Computed values

* LiRuO3 (lithium ruthenium oxide) (C2/m), neutral missing O atom (v_O) (site 2 of 2), 30-atom cell, from the pure elements: optB88-vdW (remark: doubtful: it includes the strain energy of another functional's geometry) E_f 2.79 eV
* As2SSe2 (C2/m), Sb substituting for As (6-fold site), 1 in 12: MACE-MPA-0+D3(BJ) (machine-learned potential) substitutional energy -0.19 eV
* MgCd2HgSe4 (magnesium cadmium mercury selenide) (I-42m), Zn-for-Hg substitution (Zn_Hg), 1 in 5: r²SCAN lattice parameter a 6.062 Å, c-axis lattice parameter 12.18 Å, average distance from the dopant site to its 4 nearest neighbors 2.482 Å, ΔV_atom/V_atom -1.282 %
* Cr-Au-In compound CrAu12In3 (P4/mmm), neutral missing Au atom (v_Au) (site 4 of 5), 32-atom cell, from the pure elements: GGA-PBEsol E_f 0.65 eV
* Sr2CuSi (R3m), neutral Sr vacancy (site 2 of 2), 28-atom cell: optB88-vdW mean density of states in a window of roughly ±0.4 eV centred on E_F 0.621 states/eV per atom
* Hf2NbTi2C5 (R-3m), neutral Ti-on-Nb antisite, 40-atom cell: MS-B86bl mean density of states in a window of roughly ±0.4 eV centred on E_F 0.198 states/eV per atom
* In5N2P2Sb (I-4m2), neutral missing In atom (v_In) (next to 4 P), 30-atom cell, from the pure elements: GGA-PBEsol E_f 2.47 eV
* Cu2SiGeO6 (Pmm2): HSE06+D3(BJ) calculated energy gap 0.00 eV
* Ti3InN (titanium indium nitride) (R-3m), Cd-for-Ti substitution (Cd_Ti), 1 in 21: r²SCAN substitutional energy 2.53 eV
* Cs2In2As2O (C2/m): SevenNet-l3i5+D3(BJ) (machine-learned potential) average volume per atom 29.7 A^3/atom
* Ca-Mg-In compound CaMgIn (P4/nmm), (100) slab, 17.8 Å film: BEEF-vdW (remark: doubtful) mean density of states in a window of roughly ±0.2 eV centred on E_F 0.589 states/eV per atom
* Ta-W-Ru compound Ta3WRu2 (P4/mmm), (101) slab, 6.0 Å film: HISS (remark: doubtful: it includes the strain energy of another functional's geometry) specific surface energy 3.66 J/m2